First-principles data

Q: What does ωB97X-D3(BJ) give for gaseous AsClBr2⁺ (doublet, cation of: dibromochloroarsine)?
A: The Hirshfeld charge of the arsenic atom is 0.50 e, the Hirshfeld charge of the chlorine atom is 0.11 e, the Hirshfeld partial charge on each bromine atom is 0.20 e, the spin population (Hirshfeld) of the arsenic atom is 0.43, the spin population (Hirshfeld) of the chlorine atom is 0.15 and the Hirshfeld spin population ρ_spin of each Br is 0.21.

Task: estimate the r²SCAN result for an O atom (bonded to 4 In; 3.96 Å from the defect) at interstitial H (charge -1; as H on metal; nearest metals In at 1.9 Å, In at 1.9 Å, In at 2.7 Å, In at 2.7 Å and In at 3.4 Å) in non-crystalline In2O3 (remark: not checked against measurements; a learned potential made the glass; usually not the lowest form at this charge; includes a lasting rearrangement of the glass; without the cell's charged background, about 0.2 eV higher per unit of positive charge; with the core hole its sign may differ).
Answer: O 1s binding energy shift without final-state effects, relative to the O average in the defect-free film 0.10 eV and initial-state oxygen 1s core-electron binding energy minus that of the same atom without the defect -0.10 eV

Task: estimate the r²SCAN+rVV10 result for the reaction HfCl4 → HfCl3* + Cl* at a full inhibitor layer of (dimethylamino)trimethylsilane (bound by SiMe3(NMe2) + H* → SiC3H9* + C2H7N; 2.5 per nm²), less one molecule per cell, on amorphous HfO2 with 6.7 OH per 100 Å² of surface (1.19 nm² surface unit cell) (remark: an unconfirmed saddle; one patch of a glass that a learned potential made).
Answer: Bader net atomic charge of the reacting O at the saddle point -1.33 e and Bader net atomic charge of the reacting Cl at the saddle point -0.68 e

Task: estimate the r²SCAN+rVV10 result for the reaction O-H* + PH3 → O-PH2* + H2 on amorphous SiO2 with 4.1 OH per 100 Å² of surface (1.45 nm² surface unit cell) (remark: not checked against measurements; one patch of a glass that a learned potential made; the slab has a lower form).
Answer: reaction energy to the adsorbed products, relative to the separated reactants 0.05 eV, ΔE_rxn (separated reactants → separated products) 0.12 eV and energy required to desorb the gaseous product 0.07 eV